Relaxed structures from a DFT study of a Si vacancy near the interface of pseudomorphic Ge on Si(001)

They can include metastable forms and reference structures, such as a clean host or a free molecule. Learned potentials proposed many of the starting structures, and made any amorphous part.

A periodic cell (Ge240Si239, charge -1, net moment 1 μB), relaxed in HSE06:
479
Lattice="12.174 12.174 0 -12.174 12.174 0 0 0 33.8162" pbc="T T T"
Ge -0.608 1.826 0.7
Ge 3.043 3.045 0.702
Ge -1.826 5.479 0.701
Ge 1.826 6.697 0.702
Ge -6.697 7.914 0.701
Ge 5.477 7.914 0.701
Ge -3.044 9.13 0.7
Ge 9.13 9.131 0.702
Ge 0.608 10.348 0.702
Ge -7.914 11.566 0.702
Ge 4.26 11.566 0.7
Ge -4.261 12.783 0.701
Ge 7.913 12.783 0.701
Ge -0.61 13.999 0.702
Ge 3.042 15.217 0.701
Ge -5.479 16.435 0.701
Ge 6.695 16.435 0.701
Ge -1.827 17.652 0.702
Ge 1.824 18.87 0.7
Ge 0.608 22.522 0.701
Ge 0 0 2.167
Ge -1.216 3.653 2.166
Ge 2.435 4.871 2.168
Ge -6.088 6.087 2.166
Ge 6.086 6.088 2.167
Ge -2.435 7.305 2.167
Ge 1.217 8.523 2.168
Ge -7.305 9.74 2.168
Ge 4.869 9.741 2.166
Ge -3.653 10.956 2.166
Ge 8.521 10.957 2.168
Ge -0.001 12.174 2.168
Ge -8.522 13.392 2.168
Ge 3.651 13.391 2.167
Ge -4.87 14.609 2.167
Ge 7.304 14.609 2.166
Ge -1.219 15.825 2.168
Ge 2.432 17.044 2.166
Ge -2.436 19.479 2.168
Ge 1.216 20.696 2.167
Ge -3.043 3.044 3.626
Ge 0.608 4.264 3.629
Ge 4.261 5.48 3.63
Ge -4.261 6.697 3.627
Ge -0.609 7.915 3.629
Ge -9.131 9.131 3.629
Ge 3.044 9.133 3.629
Ge -5.478 10.349 3.629
Ge 6.694 10.348 3.629
Ge -1.828 11.563 3.629
Ge 10.347 11.565 3.629
Ge -10.348 12.784 3.629
Ge 1.825 12.782 3.629
Ge -6.695 14.001 3.629
Ge 5.477 13.999 3.627
Ge -3.045 15.216 3.63
Ge 0.608 16.433 3.629
Ge 4.258 17.653 3.625
Ge -4.263 18.869 3.629
Ge -0.61 20.086 3.629
Ge 1.217 2.438 5.09
Ge -3.65 4.87 5.087
Ge -0.001 6.09 5.093
Ge 3.653 7.308 5.092
Ge -4.869 8.522 5.091
Ge 7.302 8.521 5.092
Ge -1.218 9.739 5.094
Ge -9.74 10.958 5.091
Ge 2.434 10.957 5.094
Ge -6.086 12.176 5.092
Ge 6.085 12.174 5.091
Ge -2.437 13.388 5.091
Ge 9.738 13.393 5.089
Ge 1.217 14.606 5.093
Ge -7.304 15.827 5.091
Ge 4.866 15.826 5.087
Ge -3.654 17.043 5.091
Ge -0.001 18.259 5.09
Ge 3.652 19.478 5.089
Ge -1.218 21.913 5.091
Ge 6.695 16.435 6.544
Ge -0.61 1.83 6.552
Ge 3.043 3.047 6.554
Ge -1.829 5.484 6.555
Ge 1.827 6.703 6.553
Ge -6.696 7.913 6.553
Ge 5.478 7.912 6.56
Ge -3.044 9.132 6.557
Ge 9.128 9.129 6.553
Ge 0.608 10.348 6.559
Ge -7.912 11.568 6.553
Ge 4.26 11.565 6.557
Ge -4.262 12.784 6.56
Ge 7.912 12.783 6.553
Ge -0.611 13.994 6.554
Ge 3.045 15.213 6.555
Ge -5.479 16.435 6.556
Ge -1.827 17.65 6.554
Ge 1.826 18.867 6.551
Ge 0.608 22.522 6.554
Ge -0.001 0.004 8.013
Ge -1.219 3.657 8.014
Ge 2.439 4.878 8.013
Ge -6.082 6.084 8.01
Ge 6.086 6.084 8.023
Ge -2.438 7.308 8.024
Ge 1.216 8.524 8.024
Ge -7.305 9.74 8.014
Ge 4.868 9.739 8.022
Ge -3.652 10.957 8.022
Ge 8.521 10.957 8.014
Ge 0 12.173 8.024
Ge -8.521 13.395 8.016
Ge 3.654 13.389 8.024
Ge -4.87 14.612 8.023
Ge 7.298 14.612 8.01
Ge -1.223 15.818 8.013
Ge 2.435 17.039 8.014
Ge -2.437 19.476 8.016
Ge 1.217 20.692 8.013
Ge -3.054 3.055 9.469
Ge 0.61 4.275 9.469
Ge 4.26 5.475 9.489
Ge -4.268 6.701 9.486
Ge -0.613 7.918 9.488
Ge -9.131 9.129 9.474
Ge 3.043 9.129 9.488
Ge -5.481 10.347 9.483
Ge 6.697 10.349 9.483
Ge -1.828 11.567 9.488
Ge 10.347 11.568 9.474
Ge -10.348 12.785 9.475
Ge 1.828 12.779 9.488
Ge -6.698 14.005 9.485
Ge 5.484 13.996 9.486
Ge -3.044 15.221 9.489
Ge 0.606 16.422 9.469
Ge 4.27 17.642 9.469
Ge -4.26 18.865 9.485
Ge -0.61 20.085 9.475
Ge 1.224 2.451 10.924
Ge -3.657 4.873 10.947
Ge 0 6.09 10.947
Ge 7.307 8.521 10.942
Ge -9.748 10.954 10.934
Ge -6.091 12.175 10.942
Ge 9.728 13.403 10.923
Ge 1.216 14.606 10.947
Ge 4.872 15.823 10.947
Ge -0.008 18.245 10.924
Ge 3.662 19.468 10.923
Ge -1.21 21.917 10.934
Ge 3.654 7.303 10.952
Ge -4.883 8.524 10.954
Ge -1.224 9.742 10.955
Ge 2.44 10.954 10.955
Ge 6.099 12.172 10.954
Ge -2.438 13.394 10.952
Ge -7.307 15.825 10.959
Ge -3.65 17.046 10.959
Ge -0.617 1.859 12.361
Ge 3.034 3.034 12.418
Ge -1.829 5.484 12.409
Ge 1.827 6.691 12.414
Ge -6.716 7.913 12.417
Ge 5.486 7.913 12.411
Ge -3.057 9.135 12.417
Ge 0.608 10.348 12.417
Ge -7.922 11.562 12.397
Ge 4.273 11.562 12.417
Ge -4.27 12.784 12.411
Ge 7.932 12.784 12.417
Ge -0.612 14.006 12.414
Ge 3.045 15.213 12.409
Ge -5.479 16.435 12.422
Ge 6.695 16.435 12.415
Ge -1.818 17.663 12.418
Ge 1.833 18.837 12.361
Ge -3.036 21.308 12.398
Ge 0.608 22.522 12.407
Ge -0.014 0.047 13.813
Ge 1.23 20.65 13.813
Ge -1.214 3.657 13.866
Ge 2.438 4.865 13.88
Ge -2.438 7.308 13.873
Ge 1.226 8.521 13.876
Ge -7.343 9.743 13.875
Ge 4.897 9.739 13.881
Ge -3.681 10.958 13.881
Ge 8.559 10.953 13.875
Ge -0.01 12.176 13.876
Ge -8.547 13.366 13.875
Ge 3.654 13.389 13.873
Ge -4.889 14.598 13.883
Ge 7.314 14.61 13.878
Ge -1.222 15.831 13.88
Ge 2.43 17.04 13.866
Ge -6.069 18.272 13.883
Ge 6.075 18.261 13.878
Ge -2.411 19.505 13.876
Ge -3.026 3.03 15.34
Ge 0.614 4.24 15.34
Ge 4.274 5.48 15.333
Ge -4.265 6.693 15.334
Ge -0.604 7.909 15.332
Ge 3.061 9.134 15.332
Ge -5.521 10.343 15.338
Ge 6.737 10.354 15.338
Ge -1.846 11.562 15.332
Ge 10.41 11.551 15.33
Ge -10.385 12.731 15.332
Ge 1.82 12.788 15.332
Ge -6.729 13.98 15.338
Ge 5.481 14.003 15.334
Ge -3.058 15.217 15.333
Ge 0.602 16.457 15.34
Ge 4.242 17.667 15.34
Ge -4.229 18.891 15.338
Ge -0.573 20.14 15.332
Ge 2.98 21.32 15.33
Ge 1.198 2.395 16.799
Ge -3.64 4.866 16.793
Ge 0.028 6.084 16.794
Ge 3.728 7.327 16.797
Ge -4.891 8.517 16.797
Ge 7.497 8.588 16.811
Ge -1.224 9.735 16.794
Ge -10.232 10.791 16.819
Ge 2.44 10.961 16.794
Ge -6.281 12.109 16.811
Ge 6.107 12.18 16.797
Ge -2.512 13.369 16.797
Ge 9.784 13.375 16.799
Ge 1.188 14.612 16.794
Ge -7.314 15.819 16.799
Ge 4.855 15.831 16.793
Ge -3.644 17.052 16.799
Ge 0.018 18.302 16.799
Ge 3.606 19.496 16.799
Ge -0.726 22.081 16.819
Si -1.799 5.449 18.2
Si 1.872 6.704 18.19
Si -6.729 7.916 18.195
Si 5.594 7.954 18.185
Si -3.054 9.117 18.194
Si 0.608 10.348 18.192
Si -8.212 11.466 18.183
Si 4.27 11.579 18.193
Si -4.378 12.742 18.185
Si 7.944 12.781 18.195
Si -0.656 13.992 18.19
Si -9.147 15.198 18.193
Si 3.015 15.248 18.2
Si -5.479 16.435 18.192
Si 6.695 16.435 18.194
Si -1.811 17.673 18.193
Si -2.746 21.405 18.183
Si -0.561 1.692 18.253
Si 1.777 19.005 18.254
Si -1.191 3.592 19.532
Si 2.442 4.864 19.541
Si -2.43 7.286 19.54
Si 1.23 8.522 19.541
Si -7.383 9.727 19.549
Si 4.902 9.752 19.54
Si -3.686 10.945 19.54
Si 8.599 10.969 19.549
Si -0.014 12.175 19.541
Si -8.588 13.355 19.549
Si 3.646 13.411 19.54
Si -4.897 14.596 19.541
Si 7.315 14.607 19.541
Si -1.227 15.833 19.541
Si 2.407 17.104 19.532
Si -6.061 18.275 19.541
Si 6.075 18.263 19.541
Si -2.37 19.516 19.549
Si 1.13 20.954 19.494
Si 0.085 24.091 19.495
Si -3.03 3.037 20.901
Si 0.612 4.25 20.899
Si 4.273 5.484 20.889
Si -4.266 6.693 20.896
Si -0.604 7.909 20.895
Si 3.063 9.133 20.89
Si -5.525 10.346 20.883
Si 6.741 10.351 20.883
Si -1.847 11.564 20.89
Si 10.411 11.582 20.911
Si -10.407 12.758 20.91
Si 1.82 12.787 20.895
Si -6.731 13.976 20.882
Si 5.482 14.004 20.896
Si -3.057 15.213 20.889
Si 0.604 16.446 20.899
Si 4.245 17.659 20.901
Si -4.227 18.895 20.882
Si -0.551 20.113 20.91
Si 2.978 21.288 20.91
Si -4.89 8.523 22.244
Si -1.224 9.739 22.246
Si 2.44 10.958 22.246
Si 6.106 12.174 22.244
Si -7.312 15.818 22.241
Si -3.646 17.053 22.241
Si 1.213 2.427 22.263
Si -3.651 4.867 22.251
Si 0 6.081 22.251
Si 3.657 7.304 22.252
Si 7.317 8.526 22.256
Si -9.736 10.958 22.271
Si -6.101 12.17 22.256
Si -2.441 13.393 22.252
Si 9.753 13.39 22.264
Si 1.216 14.616 22.251
Si 4.867 15.83 22.251
Si 0.003 18.27 22.263
Si 3.637 19.481 22.264
Si -1.222 21.912 22.271
Si -0.609 1.835 23.627
Si 3.04 3.045 23.611
Si -1.828 5.479 23.612
Si 1.827 6.694 23.607
Si -6.705 7.91 23.615
Si 5.484 7.914 23.606
Si -3.056 9.132 23.6
Si 9.133 9.132 23.625
Si 0.608 10.348 23.601
Si -7.917 11.565 23.625
Si 4.272 11.565 23.6
Si -4.268 12.783 23.606
Si 7.92 12.787 23.615
Si -0.611 14.002 23.608
Si 3.044 15.217 23.612
Si -5.479 16.435 23.593
Si 6.695 16.435 23.61
Si -1.824 17.651 23.612
Si 1.825 18.862 23.627
Si 0.608 22.522 23.623
Si 0 0.002 24.976
Si -1.22 3.658 24.978
Si 2.436 4.871 24.97
Si -6.087 6.087 24.971
Si -2.441 7.308 24.963
Si 1.216 8.522 24.962
Si -7.304 9.737 24.975
Si 4.872 9.74 24.964
Si -3.656 10.957 24.964
Si 8.519 10.959 24.975
Si 0 12.174 24.962
Si -8.521 13.397 24.974
Si 3.657 13.389 24.963
Si -4.871 14.613 24.961
Si 7.303 14.61 24.971
Si -1.22 15.826 24.97
Si 2.435 17.038 24.978
Si -6.087 18.258 24.961
Si -2.437 19.474 24.974
Si 1.216 20.695 24.976
Si -3.047 3.046 26.331
Si 0.61 4.266 26.329
Si 4.262 5.481 26.325
Si -4.261 6.695 26.328
Si -0.612 7.915 26.32
Si -9.131 9.129 26.331
Si 3.043 9.132 26.321
Si -5.478 10.347 26.329
Si 6.694 10.35 26.329
Si -1.827 11.565 26.321
Si 10.347 11.568 26.331
Si -10.348 12.786 26.331
Si 1.828 12.781 26.32
Si -6.694 14.006 26.326
Si 5.477 14.001 26.328
Si -3.046 15.216 26.325
Si 0.606 16.431 26.329
Si 4.263 17.65 26.331
Si -4.264 18.865 26.326
Si -0.61 20.084 26.331
Si 1.217 2.438 27.687
Si -3.653 4.871 27.688
Si -0.001 6.092 27.683
Si 3.653 7.307 27.681
Si -4.869 8.522 27.686
Si 7.302 8.52 27.683
Si -1.219 9.74 27.681
Si -9.739 10.958 27.686
Si 2.434 10.956 27.681
Si -6.086 12.177 27.683
Si 6.085 12.175 27.686
Si -2.437 13.389 27.681
Si 9.737 13.393 27.687
Si 1.217 14.605 27.683
Si -7.304 15.83 27.685
Si 4.869 15.825 27.688
Si -3.654 17.041 27.685
Si -0.001 18.259 27.687
Si 3.653 19.477 27.687
Si -1.219 21.913 27.686
Si -0.609 1.828 29.044
Si 3.044 3.046 29.043
Si -1.826 5.48 29.043
Si 1.826 6.699 29.04
Si -6.695 7.913 29.044
Si 5.477 7.915 29.042
Si -3.043 9.13 29.042
Si 9.128 9.13 29.041
Si 0.608 10.348 29.039
Si -7.912 11.567 29.041
Si 4.259 11.566 29.042
Si -4.261 12.782 29.042
Si 7.911 12.784 29.044
Si -0.61 13.998 29.04
Si 3.041 15.217 29.043
Si -5.479 16.435 29.044
Si 6.695 16.435 29.045
Si -1.828 17.651 29.043
Si 1.825 18.868 29.044
Si 0.608 22.522 29.042
Si -0.001 0.001 30.4
Si -1.217 3.654 30.401
Si 2.434 4.872 30.399
Si -6.088 6.087 30.402
Si 6.086 6.088 30.4
Si -2.434 7.305 30.401
Si 1.217 8.524 30.398
Si -7.304 9.74 30.399
Si 4.869 9.741 30.4
Si -3.653 10.956 30.4
Si 8.52 10.956 30.399
Si -0.001 12.173 30.398
Si -8.521 13.393 30.399
Si 3.65 13.391 30.4
Si -4.87 14.608 30.4
Si 7.304 14.609 30.402
Si -1.218 15.824 30.399
Si 2.433 17.043 30.401
Si -2.437 19.478 30.399
Si 1.217 20.696 30.4
Si -3.044 3.044 31.759
Si 0.609 4.262 31.759
Si 4.26 5.48 31.759
Si -4.261 6.696 31.759
Si -0.608 7.914 31.758
Si -9.131 9.131 31.758
Si 3.043 9.132 31.758
Si -5.479 10.348 31.759
Si 6.695 10.349 31.759
Si -1.827 11.565 31.758
Si 10.347 11.565 31.758
Si -10.348 12.783 31.758
Si 1.824 12.783 31.758
Si -6.696 14 31.759
Si 5.477 14.001 31.759
Si -3.044 15.217 31.759
Si 0.607 16.434 31.759
Si 4.259 17.652 31.759
Si -4.262 18.87 31.759
Si -0.61 20.087 31.758
Si 1.218 2.435 33.111
Si -3.652 4.87 33.112
Si 0 6.088 33.112
Si 3.651 7.306 33.112
Si -4.87 8.522 33.112
Si 7.303 8.523 33.112
Si -1.218 9.739 33.111
Si -9.74 10.957 33.112
Si 2.433 10.957 33.111
Si -6.088 12.174 33.112
Si 6.086 12.175 33.112
Si -2.435 13.391 33.112
Si 9.739 13.391 33.112
Si 1.215 14.608 33.112
Si -7.305 15.827 33.111
Si 4.868 15.826 33.112
Si -3.653 17.044 33.111
Si -0.002 18.261 33.111
Si 3.651 19.479 33.112
Si -1.218 21.913 33.112
